[HSE06] AgCoS2 [C2/m, #12]: theoretical E_g = 1.31 eV
[HSE06] CuWSe4 [P2/c, #13]: theoretical E_g = 0.00 eV
[WC] B4P2AsSb [P3m1, #156] (remark: doubtful: the gap is so narrow that the bands may be crossed or inverted): theoretical E_g = 0.08 eV
[HSE06] Na2Pb2S3 [C2/m]: theoretical E_g = 1.91 eV
[HISS] TiO2 (titanium dioxide) [Pna2_1, #33], +1% uniaxial strain along [010]: theoretical E_g = 5.75 eV; vs observed: unstrained TiO2 (phase not stated): band gap = 3.2 eV
[OFR2] VNi5 [Cmmm, #65]: theoretical E_g = 0.00 eV
[HSE06] CaSiN2 (calcium silicon nitride) [I-42d, #122]: theoretical E_g = 5.40 eV; vs observed: CaSiN2 (orthorhombic, Pbca): optical gap = 4.16 eV (approximate value, diffuse reflection spectrum)
[LDA] CdZnPb2Bi4 [I-4]: theoretical E_g = 0.00 eV
[rMS-RPBEl] RhAl5 [P4/mmm, #123]: theoretical E_g = 0.00 eV
[GW (G0W0@HSE06)] CdGaAsS [R3m, #160], +2% biaxial strain in the (0001) plane, other dimensions held: theoretical E_g = 1.53 eV
[MS-B86bl] HfTaIr4Zn2 [P4/mmm, #123]: theoretical E_g = 0.00 eV
[HSE06] ordered VMo0.5W0.5 [Pmmm, #47]: theoretical E_g = 0.00 eV